DFT results

Within HSE06 on r2SCAN+rVV10 geometries, hexagonal 2H-MoS2 (P63/mmc) with S sites 2.08% occupied by I (7.7×10²⁰ dopants/cm³) (neutral dopants periodically arranged in the layered bulk, cell fixed to the undoped r2SCAN+rVV10 one, spin-orbit interaction omitted) (remark: not checked against measurements; unreliable, as the coarse k-mesh may polarize the carriers falsely; its carriers are neither clearly free nor bound) is found to have a total magnetic moment per dopant of 1 Bohr magnetons, a magnetic moment of the iodine atom of 0.05 Bohr magnetons and a mag. moment on the atoms bonded to I of 0.83 Bohr magnetons.
V-substituted Si (Fd-3m, dopant site fraction 3.12%, dopant density 1.5×10²¹ cm⁻³) (neutral dopants in a periodic supercell, undoped r2SCAN lattice parameters, without SOC) was studied in DFT (r2SCAN) (remark: not checked against measurements; its carriers are neither clearly free nor bound), where its total magnetic moment per dopant equals 2.94 Bohr magnetons, its magnetic moment of the vanadium atom equals 2.26 Bohr magnetons and its mag. moment on the atoms bonded to V equals -0.03 Bohr magnetons.
Within HSE06 on r2SCAN geometries, O-doped 3C-SiC (F-43m) with 6.25% of the Si sites substituted (3.0×10²¹ cm⁻³) (periodically arranged neutral dopants, cell fixed to the undoped r2SCAN one, site point group mm2, spin-orbit interaction omitted) (remark: not checked against measurements) is found to have a total magnetic moment per dopant of 2 Bohr magnetons, a magnetic moment of the oxygen atom of 0.12 Bohr magnetons and a mag. moment on the atoms bonded to O of 0.79 Bohr magnetons.